amorphous InGaZnO4 of low density (4.75 g/cm³), O atom (neighbours Zn at 1.91 Å (which has 4 O), Zn at 1.96 Å (4 O), In at 2.09 Å (5 O)), defect-free, quenched sample 2, 1 eV broadening, energy scale calibrated to ZnO's measured peak by r²SCAN with a full core hole (remark: such values missed their lab check; a learned potential made the glass) => O K-edge absorption onset at a cross section of 0.25 Mb 531.31 eV, normalized first moment of the O K-edge XAS spectrum over 528–548 eV 538.40 eV, energy position of peak 1 of 4 in the O K-edge X-ray absorption near-edge structure 534.6 eV, O K-edge NEXAFS peak energy (2nd peak out of 4) 537.3 eV, position of the 3rd of 4 oxygen K-edge X-ray absorption peaks 540.3 eV, energy position of peak 4 of 4 in the O K-edge X-ray absorption near-edge structure 542.3 eV